First-principles data

When the nearest metal to an H on metal at interstitial H (charge -1) in amorphous indium zinc oxide with an atomic In:Zn ratio of 1:2 is calculated with r2SCAN (remark: such values missed their lab check; a learned potential made the glass; some sites may ionize in a larger cell; some sites aren't minima in HSE06; some sites include a lasting rearrangement of the glass; most sites probably have a lower form), the average magnitude of C_Q(⁶⁷Zn) over 24 such Zn sites is 18.8 MHz, the minimum magnitude of the ⁶⁷Zn quadrupolar coupling constant C_Q over 24 sites where that atom is Zn is 8.8 MHz, the maximum absolute nuclear quadrupole coupling constant C_Q of zinc-67 among 24 sites where that atom is zinc is 32.4 MHz, the 1σ width of the distribution of zinc-67 quadrupolar coupling (C_Q) magnitudes over 24 Zn sites is 6.7 MHz, the mean abs(C_Q) of ⁶⁷Zn over 15 sites coordinated by 3 O and 1 H is 20.5 MHz and the mean abs(C_Q) of ⁶⁷Zn over 9 sites coordinated by 4 O and 1 H is 15.9 MHz.
When a metal with a share of the trapped electrons at an O vacancy holding one H (charge -1; with two electrons trapped on metals) in amorphous In-Zn oxide (In:Zn = 1:1) is calculated with HSE06 on r²SCAN geometries (remark: such values missed their lab check; a learned potential made the glass; most sites may ionize in a larger cell; most sites are probably less stable than at charge +1), the average magnitude of C_Q(⁶⁷Zn) over 7 such Zn sites is 21.1 MHz, the minimum magnitude of the ⁶⁷Zn quadrupolar coupling constant C_Q over 7 sites where that atom is Zn is 9.5 MHz, the maximum absolute nuclear quadrupole coupling constant C_Q of zinc-67 among 7 sites where that atom is zinc is 43.2 MHz and the 1σ width of the distribution of zinc-67 quadrupolar coupling (C_Q) magnitudes over 7 Zn sites is 10.9 MHz.